Computed values

[r²SCAN+rVV10] adsorbate-free β-Si₃N₄(0001), Si atom (bonded to 3 H and Si; 2.5 Å above the adsorbate-free surface's top heavy atom) of intact adsorbed Si2H6, coverage 0.67 per nm² (remark: the surface is metastable, as it has a lower form; at best metastable, as a reacted form is lower): shortest Si–H bond = 1.47 Å, largest bonded Si–H distance = 1.49 Å, d_Si-Si = 2.33 Å